HSE06 ΔSCF on r²SCAN geometries predicts that the nearest metal to an H on metal at an O vacancy holding two H (charge 0) in amorphous InGaZnO4 (remark: not checked against measurements; a learned potential made the glass; some sites aren't minima in HSE06; some sites include a lasting rearrangement of the glass) has a site-averaged Zn 2p CLS (14 Zn sites, site BE minus mean Zn BE in the defect-free film) of 0.15 eV, a Zn 2p CLS (min. of 14 Zn sites, site BE minus average Zn BE in the defect-free film) of -0.48 eV, an Eb(Zn 2p, highest of 14 Zn sites) − Eb(Zn 2p, defect-free film mean) of 0.67 eV, a site-to-site variation (1σ) in the Zn 2p core-level shift across the 14 sites where the atom in question is Zn of 0.32 eV, a ΔEB(Zn 2p) averaged over the 8 sites with a first coordination shell of 3 O and 1 H, measured from the mean Zn value in the film without defects of 0.23 eV and a ΔEB(Zn 2p) averaged over the 3 sites with a first coordination shell of 4 O and 1 H, measured from the mean Zn value in the film without defects of -0.31 eV.

r²SCAN ΔSCF predicts that a Zn atom (neighbours O at 1.97, 1.98 and 2.03 Å; H at 1.68 Å; nearest metal Zn at 2.91 Å; 1.68 Å from the defect) at an O vacancy holding one H (charge +1; as H on metal; the missing O was bonded to 1 In and 3 Zn; nearest metals Zn at 2.0 Å, Zn at 2.0 Å, In at 2.4 Å, Zn at 2.4 Å and Zn at 3.2 Å) in amorphous oxide of In and Zn in the atomic ratio 1:3 (remark: not checked against measurements; a learned potential made the glass; without the cell's charged background, about 0.2 eV higher per unit of positive charge) has a zinc 2p core-level binding energy minus its mean value in the film without defects of 0.41 eV.

HSE06 ΔSCF on r²SCAN geometries gives a Zn atom (neighbours O at 1.97, 2.04, 2.05, 2.13 and 2.36 Å; nearest metal Zn at 2.69 Å) in amorphous In-Ga-Zn-O (In:Ga:Zn = 1:1:4) (quenched, defect-free, sample ID 4) (remark: not checked against measurements; a learned potential made the glass) a zinc 2p core-level binding energy minus its mean value in the film without defects of 0.42 eV.